Simulation summary

formula  symmetry  case  experiment  functional  remark  result
monoclinic Ge3 Ni2 Pd2 Si1  Pm  -  -  GGA-PBEsol  -  density of states within about 0.2 eV of the Fermi energy 0.329 states/eV per atom
orthorhombic Al1 As1 Ga1 N1  Pmc2_1  on the lattice of GaAlNP  -  GGA-PBEsol  -  density of states within about 0.2 eV of the Fermi energy 0.062 states/eV per atom
tetragonal Ag1 In1 O2  P4/mmm  -  -  r2SCAN+D3(BJ)  doubtful  density of states within about 0.2 eV of the Fermi energy 0.191 states/eV per atom
Nb3Si  Pm-3m  -  -  r²SCAN  doubtful  density of states within about 0.2 eV of the Fermi energy 0.878 states/eV per atom
cubic Au1 Li2 Sn1  F-43m  at 4.5 GPa  -  optB88-vdW  -  density of states within about 0.2 eV of the Fermi energy 0.246 states/eV per atom; average vF 10.74 10⁵ m/s
hcp Cd  -  -  -  GGA-PBE  -  density of states within about 0.2 eV of the Fermi energy 0.271 states/eV per atom; average vF 12.55 10⁵ m/s
orthorhombic Ca2 In1 Sb1  Amm2  -  -  LAK  -  density of states within about 0.2 eV of the Fermi energy 0.594 states/eV per atom; average vF 3.647 10⁵ m/s
orthorhombic C2 Ge2 Pb1 Si3  Amm2  at 10 GPa  -  GFN1-xTB (tight binding)  -  density of states within about 0.2 eV of the Fermi energy 0.166 states/eV per atom
CsCl-type PtMn  -  at 10 GPa  PtMn (P4/mmm) at ambient pressure: ordered moment 4.3 μB (for Mn, atomically ordered)  MS2  -  density of states within about 0.2 eV of the Fermi energy 0.502 states/eV per atom; average vF 6.646 10⁵ m/s; spin polarization near the Fermi level -33.71 %; largest atomic spin magnetic moment 3.824 μ_B
Cu2CdSnO4  P-3m1  -  -  GGA-PBE  doubtful: the average over energy may be far from the value at the Fermi level itself, and can even change the other way  density of states within about 0.2 eV of the Fermi energy 0.600 states/eV per atom
hexagonal Ru3 Si2 Th1  P6/mmm  +3% biaxial strain in the (11-20) plane  -  AM05  -  density of states within about 0.2 eV of the Fermi energy 0.753 states/eV per atom
FeCoPd2  Fm-3m  on the lattice of FeCoNi2  -  GGA-PBE  -  density of states within about 0.2 eV of the Fermi energy 1.411 states/eV per atom; average vF 2.608 10⁵ m/s; spin polarization near the Fermi level -54.09 %; largest atomic spin magnetic moment 2.674 μ_B
tetragonal Cr1 N2 Ti1  P4/mmm  -  -  LDA  -  density of states within about 0.2 eV of the Fermi energy 0.532 states/eV per atom; average vF 4.087 10⁵ m/s; spin polarization near the Fermi level 25.60 %; largest atomic spin magnetic moment 2.007 μ_B
monoclinic B4 Fe1 Mn4 Ni1  C2/m  on the lattice of W4FeNiB4  -  WC  -  density of states within about 0.2 eV of the Fermi energy 0.668 states/eV per atom; spin polarization near the Fermi level -8.63 %; largest atomic spin magnetic moment 2.356 μ_B
trigonal C1 Ge3  P3m1  +4.5% shear strain between [1-100] and [0001]  -  GFN1-xTB (tight binding)  -  density of states within about 0.2 eV of the Fermi energy 0.114 states/eV per atom; total energy per atom referenced to zero strain 4.322 meV atom⁻¹; stress in shear 1.646 GPa
orthorhombic B4 Mo1 Ta1  Pmmm  -  -  LDA (VWN)  -  density of states within about 0.2 eV of the Fermi energy 0.388 states/eV per atom
hexagonal Bi1 I1  P6_3/mmc  -  -  PBE+D3(BJ)  doubtful  density of states within about 0.2 eV of the Fermi energy 1.047 states/eV per atom
monoclinic Al1 C2 Hf4 Si1  Pm  at 20 GPa  -  r²SCAN  -  density of states within about 0.2 eV of the Fermi energy 0.238 states/eV per atom
Ga3Ge2  P4/mbm  -  -  r²SCAN  doubtful  density of states within about 0.2 eV of the Fermi energy 0.379 states/eV per atom
rock-salt ZrN  Fm-3m  -  -  AM05  -  density of states within about 0.2 eV of the Fermi energy 0.319 states/eV per atom; average vF 10.62 10⁵ m/s
tetragonal Mo1 N2 Ti1  P4/mmm  -  -  r²SCAN  -  density of states within about 0.2 eV of the Fermi energy 0.591 states/eV per atom; average vF 5.429 10⁵ m/s
TiAl3  C2/m  -  -  LAK  -  density of states within about 0.2 eV of the Fermi energy 0.475 states/eV per atom
cubic Hf1 Ir3  Pm-3m  -  -  GGA-PBE  doubtful  density of states within about 0.2 eV of the Fermi energy 0.721 states/eV per atom
cubic Al  I-43d  -  -  r²SCAN  -  density of states within about 0.2 eV of the Fermi energy 0.392 states/eV per atom
MnP-type CrP  Pnma  -  -  GGA-PBE  -  density of states within about 0.2 eV of the Fermi energy 0.804 states/eV per atom
monoclinic Ag2 Au1 Cu3 Sn2  Pm  +1% biaxial strain in the (001) plane  -  revPBE  -  density of states within about 0.2 eV of the Fermi energy 0.270 states/eV per atom
orthorhombic Pd1 Si2 Ti1  Pmn2_1  +1% uniaxial strain along [100]  -  GGA-PBEsol  -  density of states within about 0.2 eV of the Fermi energy 0.439 states/eV per atom
tetragonal Al1 Co1 Cu2  P4mm  -  -  WC  -  density of states within about 0.2 eV of the Fermi energy 0.500 states/eV per atom; average vF 3.672 10⁵ m/s; spin polarization near the Fermi level 12.29 %; largest atomic spin magnetic moment 0.241 μ_B
trigonal N3 Nb1 Ta1 V1  P3m1  +1% uniaxial strain along [1-100]  -  LDA  -  density of states within about 0.2 eV of the Fermi energy 0.131 states/eV per atom; total energy per atom referenced to zero strain 1.641 meV atom⁻¹; uniaxial tensile stress (negative in compression) 5.499 GPa
TaSi  P63/mmc  at 4.5 GPa  -  LDA  -  density of states within about 0.2 eV of the Fermi energy 0.796 states/eV per atom
PtTe2  P-3m1  at 4.5 GPa  -  r2SCAN+rVV10  -  density of states within about 0.2 eV of the Fermi energy 0.386 states/eV per atom
hexagonal C1 Li6 Se1  P-6m2  -  -  PBE+D3(BJ)  -  density of states within about 0.2 eV of the Fermi energy 0.096 states/eV per atom